DFT results

DFT (PBEsol) predicts that Ag6TaNbS8 (P-4m2) has a relative permittivity εr (electronic contribution, averaged over directions) of 5.200 and a directionally averaged long-wavelength refractive index of 2.280.
In experiments on Sc2Ge2O7 (C2/m), the refractive index is 1.847. EV93 predicts that thortveitite-type Sc2Ge2O7 (C2/m) has a relative permittivity εr (electronic contribution, averaged over directions) of 3.680 and a directionally averaged long-wavelength refractive index of 1.918.
r2SCAN+D3(BJ)-ATM gives ordered In0.25Ga0.25Al0.5Sb0.5As0.5 (Cm, no. 8) (remark: doubtful) a relative permittivity εr (electronic contribution, averaged over directions) of 11.32 and a directionally averaged long-wavelength refractive index of 3.365.
r2SCAN+D3(BJ) predicts that Rb2AuCuSe2 (C2/m, no. 12) (+2% uniaxial strain along [100]) has a relative permittivity εr (electronic contribution, averaged over directions) of 4.417 and a directionally averaged long-wavelength refractive index of 2.102.
r2SCAN meta-GGA predicts that CsSnTeS2 (P1) has a relative permittivity εr (electronic contribution, averaged over directions) of 5.066 and a directionally averaged long-wavelength refractive index of 2.251.
DFT (PBEsol) gives GaAlInB2N5 (Cm, no. 8) a relative permittivity εr (electronic contribution, averaged over directions) of 5.960 and a directionally averaged long-wavelength refractive index of 2.441.
AM05 gives calcium pyroantimonate (Ca2Sb2O7) (C2/m, no. 12) a relative permittivity εr (electronic contribution, averaged over directions) of 3.289 and a directionally averaged long-wavelength refractive index of 1.814.
DFT-LDA gives PdTl2F6 (Fm-3m, no. 225) a relative permittivity εr (electronic contribution, averaged over directions) of 3.150, a directionally averaged long-wavelength refractive index of 1.775 and a ne − no of 0.000.
DFT (PBEsol) predicts that BAl3P2As2 (Pmm2) (remark: doubtful) has a relative permittivity εr (electronic contribution, averaged over directions) of 9.944, an average κL at 300 K of 25.12 W m-1 K-1, a mean κ_lat of the monoisotopic crystal at T = 300 K of 25.23 W m-1 K-1 and a directionally averaged long-wavelength refractive index of 3.154.
DFT (PBEsol) predicts that Cd2InPN4 (Pmn21, no. 31) (on the lattice of Mg2InPN4) (remark: doubtful) has a relative permittivity εr (electronic contribution, averaged over directions) of 6.100 and a directionally averaged long-wavelength refractive index of 2.470.
r2SCAN meta-GGA predicts that Mg2SO (Cmmm, no. 65) has a relative permittivity εr (electronic contribution, averaged over directions) of 3.421 and a directionally averaged long-wavelength refractive index of 1.849.
DFT (PBEsol) gives CsKSeF6 (P312) a relative permittivity εr (electronic contribution, averaged over directions) of 2.108, a directionally averaged long-wavelength refractive index of 1.452, a ne − no of -0.023 and a min. optical phonon freq. at Γ (imag. as negative) of 10.32 cm^-1.
DFT (PBEsol) gives BeZnCd2S4 (P-42m, no. 111) a relative permittivity εr (electronic contribution, averaged over directions) of 6.094, a directionally averaged long-wavelength refractive index of 2.469 and a ne − no of 0.039.
r2SCAN meta-GGA predicts that BaAuO2 (C2/m, no. 12) has a relative permittivity εr (electronic contribution, averaged over directions) of 5.427 and a directionally averaged long-wavelength refractive index of 2.329.
DFT-LDA gives NaSrAlH6 (F-43m, no. 216) (+4.5% shear strain between [001] and [110]) a relative permittivity εr (electronic contribution, averaged over directions) of 4.138 and a directionally averaged long-wavelength refractive index of 2.034.
DFT (PBEsol) gives Ba3P2O2Se6 (P-3m1, no. 164) (+1.5% biaxial strain in the (0001) plane) (remark: doubtful) a relative permittivity εr (electronic contribution, averaged over directions) of 5.376 and a directionally averaged long-wavelength refractive index of 2.319.
DFT (PBEsol) predicts that ordered Cs0.5KRb0.5AuP (Pm, no. 6) (remark: doubtful) has a relative permittivity εr (electronic contribution, averaged over directions) of 7.118 and a directionally averaged long-wavelength refractive index of 2.668.
SG4 predicts that cadmium titanate (CdTiO3) (R3c, no. 161) has a relative permittivity εr (electronic contribution, averaged over directions) of 6.355, a directionally averaged long-wavelength refractive index of 2.521 and a ne − no of -0.179.
r2SCAN meta-GGA predicts that Na2Li2Zn2SeS3 (Cm) has a relative permittivity εr (electronic contribution, averaged over directions) of 4.494 and a directionally averaged long-wavelength refractive index of 2.120.
DFT (PBEsol) predicts that SrLaPSe (R3m, no. 160) (-0.8% biaxial strain in the (0001) plane) (remark: doubtful) has a relative permittivity εr (electronic contribution, averaged over directions) of 9.137 and a directionally averaged long-wavelength refractive index of 3.023.
DFT (PBEsol) predicts that Sc3SbGa4O12 (P2, no. 3) has a relative permittivity εr (electronic contribution, averaged over directions) of 4.692 and a directionally averaged long-wavelength refractive index of 2.166.
DFT (PBEsol) predicts that Na2LiAgAu2C6 (C2, no. 5) has a relative permittivity εr (electronic contribution, averaged over directions) of 4.371 and a directionally averaged long-wavelength refractive index of 2.091.
EV93 predicts that Ba2CdO3 (P-3m1, no. 164) has a relative permittivity εr (electronic contribution, averaged over directions) of 4.662, a directionally averaged long-wavelength refractive index of 2.159 and a ne − no of -0.063.
r2SCAN meta-GGA gives YHSSe (P21/m, no. 11) a relative permittivity εr (electronic contribution, averaged over directions) of 5.702 and a directionally averaged long-wavelength refractive index of 2.388.
r2SCAN meta-GGA gives ordered Zn0.5Cd0.5Se0.25Te0.75 (Amm2, no. 38) (remark: doubtful) a relative permittivity εr (electronic contribution, averaged over directions) of 7.544 and a directionally averaged long-wavelength refractive index of 2.747.
DFT (PBEsol) gives CuZnVO4 (Cmcm, no. 63) a relative permittivity εr (electronic contribution, averaged over directions) of 6.696 and a directionally averaged long-wavelength refractive index of 2.588.
r2SCAN meta-GGA predicts that ordered LaAlSe1.5S0.5 (Pm, no. 6) has a relative permittivity εr (electronic contribution, averaged over directions) of 11.48 and a directionally averaged long-wavelength refractive index of 3.388.
DFT-LDA gives K2Li2SnTe4 (Fmm2) (remark: doubtful) a relative permittivity εr (electronic contribution, averaged over directions) of 6.590 and a directionally averaged long-wavelength refractive index of 2.567.
DFT (PBEsol) gives Pb4O2F2IBr (Cmm2) a relative permittivity εr (electronic contribution, averaged over directions) of 5.766 and a directionally averaged long-wavelength refractive index of 2.401.
r2SCAN+D3(BJ) predicts that RbCdBiF6 (P312, no. 149) (on the lattice of RbHgBiF6) has a relative permittivity εr (electronic contribution, averaged over directions) of 2.196, a directionally averaged long-wavelength refractive index of 1.482 and a ne − no of -0.114.
r2SCAN meta-GGA predicts that BaCdOPo (P63mc, no. 186) (+1.5% biaxial strain in the (10-10) plane) (remark: doubtful) has a relative permittivity εr (electronic contribution, averaged over directions) of 6.436 and a directionally averaged long-wavelength refractive index of 2.537.
DFT (PBEsol) gives KNa3S4O10 (Pm) a relative permittivity εr (electronic contribution, averaged over directions) of 2.437 and a directionally averaged long-wavelength refractive index of 1.561.